First-principles data

r2SCAN gives zirconium hafnium oxide (ZrHfO₄) (P-4m2) a calculated lowest direct bandgap of 4.981 eV.
PET-OMat-S (machine-learned potential) predicts that MnB2 (P6/mmm) (+2.25% biaxial strain in the (0001) plane) has an elastic strain energy of 17.09 meV atom⁻¹ and a mean biaxial stress (tension positive) of 15.40 GPa.
PET-OMat-S (machine-learned potential) predicts that intermetallic Au₄AgPdSn₂ (R3m) (remark: without LO-TO splitting) has a highest optical phonon frequency at Γ of 127 cm⁻¹.
LDA predicts that Al3B5N8 (Pm) has a calculated lowest direct bandgap of 2.449 eV.
rVV10 predicts that HfMoN2F2 (P-4m2) has a magnetic moment per atom of 0.3 μB per atom.
PBE gives PbMgGe₂N₄ (Cm) (at 8 GPa) a CBM effective mass of 0.59 mₑ.
WC gives a 2D sheet of gallium telluride (GaTe) (+3% uniaxial strain in its plane, at right angles to a shortest lattice vector) an orientationally averaged effective hole mass (harmonic average) of 1.478 mₑ.
PBEsol gives KLaTi2O6 (Pmm2) (remark: doubtful: it includes the strain energy of another functional's geometry) a ΔE_f of -3.1 eV per atom.
r2SCAN+rVV10 gives silver indium scandium oxide (Ag₂InScO₄) (P-3m1) a calculated lowest direct bandgap of 2.079 eV.
PBEsol gives LuAl3C3 (P63/mmc) (on the lattice of ScAl3C3) a C44 of 170.9 GPa, a ν_H of 0.190, a polycrystalline longitudinal sound velocity of 8.287 km/s, a polycrystalline transverse sound velocity of 5.127 km/s and a Debye temperature from elastic constants of 745.4 K.
PBEsol gives zinc cadmium telluride (ZnCdTe₂) (P-4m2) a calculated density of 5.805 g/cm³, an average nearest-neighbor distance of 2.685 Å, a lattice parameter a of 4.429 Å, a unit cell dimension c of 6.316 Å and an average nearest-neighbor distance at the 4-coordinate Zn site of 2.648 Å.
PBEsol predicts that iron cobalt nickel boride (FeCo₂NiB₂) (Fmm2) (-1% biaxial strain in the (100) plane) has a lattice parameter a of 4.205 Å, a lattice parameter b of 6.980 Å, a unit cell dimension c of 6.880 Å, a calculated density of 8.355 g/cm³, an average nearest-neighbor distance of 2.097 Å and a shortest B–X distance (X in the first shell) of 2.088 Å.